Simulation summary

Task: estimate the optB86b-vdW result for ZrSeTe (P63mc) (remark: doubtful: it includes the strain energy of another functional's geometry).
Answer: formation energy -1.1 eV/atom

Task: estimate the DFT-HSE06 result for AlNbO4 (P2/c).
Answer: formation energy -2.9 eV/atom

Q: What does DFT-HSE06 give for GaZn2LaGe (#44) (remark: doubtful: it includes the strain energy of another functional's geometry)?
A: The formation energy is -0.5 eV/atom.

Task: estimate the PET-OMAD-S (machine-learned potential) result for Ta2Re2W3 (Cm).
Answer: formation energy -0.1 eV/atom

Task: estimate the OFR2 result for GaIn3SbP2As (Cm) (remark: doubtful: it includes the strain energy of another functional's geometry).
Answer: formation energy -0.2 eV/atom

Task: estimate the DFT-r2SCAN result for Sc3FeAg2 (Cmmm).
Answer: formation energy -0.1 eV/atom

Q: What does PET-OMat-S (machine-learned potential) give for InGa4P3NSb (Cm)?
A: The formation energy is -0.2 eV/atom.

Task: estimate the DFT-PBEsol result for AuPO4 (#15).
Answer: formation energy -1.4 eV/atom

Q: What does DFT-r2SCAN give for Co5Fe3 (#156) (remark: doubtful)?
A: The formation energy is 0.1 eV/atom.

Task: estimate the DFT-PBEsol result for Bi2Sr2O2S3 (#12).
Answer: formation energy -1.6 eV/atom

Q: What does DFT-PBEsol give for Zn2Cu4Ge2S4Te3Se (#1)?
A: The formation energy is -0.3 eV/atom.

Q: What does vdW-DF-C09 give for ZrNiSi (I4/mmm) (remark: doubtful: it includes the strain energy of another functional's geometry)?
A: The formation energy is -0.9 eV/atom.

Q: What does TM give for Ti2MoAu (Fm-3m) (remark: doubtful: it includes the strain energy of another functional's geometry)?
A: The formation energy is -0.3 eV/atom.

Task: estimate the DFT (LDA) result for In2B2PAs3 (#8) (remark: doubtful: it includes the strain energy of another functional's geometry).
Answer: formation energy 0.2 eV/atom

Q: What does MACE-MPA-0 (machine-learned potential) give for Ta4N5 (I4/m)?
A: The formation energy is -1.1 eV/atom.

Task: estimate the PET-OMAD-S (machine-learned potential) result for CuPd7As2 (#139).
Answer: formation energy -0.3 eV/atom